DFT results

* Cd3MgSe2Te2 in Amm2, #38, Bi substituting for Se, 1 in every 8 substituted: r2SCAN total spin moment m_s of the cell 1 μB, maximum site-projected spin moment 0.303 μB
* francium rubidium bromide FrRb2Br3 in P-3m1, #164, neutral Br vacancy defect (next to 3 Fr and 3 Rb), 24-atom simulation cell: r2SCAN total spin moment m_s of the cell 1 μB, maximum site-projected spin moment 0.029 μB
* potassium tantalum oxide in C2/c, #15, neutral Ta vacancy defect (4-fold site), 40-atom simulation cell: r2SCAN+rVV10 total spin moment m_s of the cell 1 μB, maximum site-projected spin moment 0.651 μB
* hafnium(IV) silicate in I4_1/amd, #141, Re substituting for Hf, 1 in every 8 substituted: PBEsol total spin moment m_s of the cell 1 μB